Computed values

low-density a-InGaZnO4 (ρ = 5.53 g/cm³), Zn atom (bonded to 4 O; 3.56 Å from the defect) at an O vacancy holding one H (charge -1; as H on metal; the missing O was bonded to 2 In, 1 Ga and 1 Zn; nearest metals Zn at 1.9 Å, Ga at 2.0 Å, In at 2.6 Å, In at 2.8 Å and Ga at 3.2 Å) by r2SCAN (remark: such values missed their lab check; a learned potential made the glass; metals trap two of the electrons, and in HSE06 such forms are almost never as stable as charge +1) => quadrupole coupling C_Q of ⁶⁷Zn 21.2 MHz, field-gradient asymmetry η 0.86